DFT results

Within revTPSS, cubic vanadium iridium silicide (V6IrSi) [Pm-3] is found to have a formation energy of -0.50 eV/atom.

Within r2SCAN+U, hexagonal iron scandium oxide (FeScO3) [P6_3/mmc] is found to have a formation energy of -2.79 eV/atom.

Within r2SCAN+rVV10, BiSb2Se5 [C2/m] is found to have a formation energy of -0.24 eV/atom.

Within HSEsol, CsPaSe3 [P63/mmc] is found to have a formation energy of -1.58 eV/atom.